Simulation summary

[PBE0-D3(BJ)] gaseous Al(N(CH3)2)3: permanent electric dipole moment = 0.00 D, HOMO eigenvalue = -5.91 eV, theoretical HOMO-LUMO gap = 5.60 eV, zero-point vibrational energy (ZPVE) = 649.1 kJ/mol, molar entropy in the standard state at 298 K = 486 J/(mol K)
[ωB97M-V without VV10//ωB97X-D3(BJ)] gaseous TaF5(C2H4), name: (ethylene)pentafluorotantalum: total dipole moment = 2.86 D